Calculated properties

[rev-vdW-DF2] the reaction CH2CNH* → CH2CN* + H* on Ni/Si-terminated NiSi(010) (axes b < a < c) (remark: this method missed its lab check): activation energy from the adsorbed reactant = 1.37 eV, apparent activation barrier, referenced to the gas-phase reactant = -1.48 eV
[r2SCAN on HSE06 geometries] zircon-type ZrSiO4, F_O–H_i, charge +1, spin 1/2, about C1 symmetry, nucleus: O with 1 Si at 1.61 Å and 2 Zr at 2.12 to 2.20 Å, 2.12 Å from the atom with the most spin (remark: this charge is never the stable one): e²qQ/h for ¹⁷O = 2.59 MHz, spin density integrated over the atom's Voronoi cell = 0.040 electrons
[DD-PBE0 on HSE06 geometries] θ-aluminum(III) oxide, N_O–V_Al, charge +1, spin 1/2, on the Al site with 4 O at a mean 1.77 Å and the O site with 3 Al at a mean 1.83 Å, about C1 symmetry, nucleus: O with 4 Al at 1.87 to 2.00 Å, 2.34 Å from the atom with the most spin: ¹⁷O hyperfine coupling (Axx + Ayy + Azz)/3 = -11.2 MHz, anisotropic part b of the ¹⁷O hyperfine interaction (A∥ = a_iso + 2b) = -4.06 MHz, e²qQ/h for ¹⁷O = 2.48 MHz, spin density integrated over the atom's Voronoi cell = 0.020 electrons
[PBEsol on HSE06 geometries] 4H-carborundum, Se_C, 4H polytype, charge +1, spin 1/2, on the hexagonal site of C, about Cs symmetry, nucleus: C with 4 Si at 1.84 to 1.89 Å, 1.84 Å from the atom with the most spin, mean of 2 alike: ¹³C isotropic hyperfine parameter a_iso = 14.7 MHz, dipolar ¹³C hyperfine coupling constant T (A∥ = a_iso + 2T) = 1.54 MHz, spin density integrated over the atom's Voronoi cell = 0.023 electrons
[r²SCAN] amorphous In-Ga oxide (In:Ga = 1:5), O atom (bonded to 4 Ga; 3.28 Å from the defect) at interstitial H (charge -1; as H on metal; nearest metals Ga at 1.9 Å, In at 1.9 Å, Ga at 3.0 Å, Ga at 3.2 Å and Ga at 3.5 Å) (remark: such values missed their lab check; a learned potential made the glass; usually not the lowest form at this charge; the sign means little, as η is near 1): C_Q(¹⁷O) = 3.26 MHz, quadrupole asymmetry parameter η = 0.97
[B3LYP-D4/C-PCM] third TS of the Si-N hydrolysis of SiF3-N(SiH3)2 (Si3N4 cluster model) in water, 4 further explicit waters, in pure water, associative path; at this point: H transfer: distance between the central Si and the leaving N = 1.827 Å, imaginary-mode frequency νi (magnitude) = 1026 cm^-1
[PBEsol (partly with r2SCAN force constants) + T-matrix and Boltzmann transport] IGZO in R3m, No. 160, Sr_Zn, ordered model, neutral, averaged over directions (remark: the same calculation in r2SCAN missed its lab check; the real, disordered material conducts heat much less well): lattice thermal conductivity at room temperature for a defect concentration of 1 × 10¹⁷ cm⁻³ = 22.7 W m-1 K-1, kL (300 K, defect conc. 1e18 cm⁻³) = 22.5 W m-1 K-1, phononic thermal conductivity at room temperature with 1 × 10¹⁹ defects per cubic centimetre = 20.9 W m-1 K-1, lattice thermal conductivity κL (300 K, 1e20 defects/cm³) = 15.3 W m-1 K-1, κph (T = 300 K, n_def = 1 × 10²¹ cm⁻³) = 7.98 W m-1 K-1
[rev-vdW-DF2] Si2Cl6* → 2 SiCl3* on Nb-precovered, Si-terminated NbSi2(10-12) (16.9 Nb nm⁻²), 1.53 nm² cell (remark: this method missed its lab check on clean surfaces' barriers; the surface itself rearranges; the layer rearranges into a lower form than its reference; the layer is metastable; only an estimate, as no saddle converged; a reactant or product has no intact minimum): apparent activation barrier, referenced to the gas-phase reactant = -1.91 eV